First-principles data

- clean Pt(111), surface Pt atom (bonded to 9 Pt, and to Ru of the adsorbate; level with the adsorbate-free surface's top heavy atom) beside the adsorbed product of the step Ru(dmbd)(CO)3 → Ru(dmbd)(CO)2* + CO* (dmbd = 2,3-dimethylbutadiene), coverage 0.94 per nm²: RPBE ΔSCF on r2SCAN+rVV10 geometries (remark: its lab check passed, but had no case like this; the program warned about the relaxation's electronic state; the product may have lower forms) platinum 4f7/2 electron binding energy below the Fermi level after calibration against a single experimental peak 71.11 eV, binding energy offset of the platinum 4f7/2 photoemission peak from the substrate's own peak 0.05 eV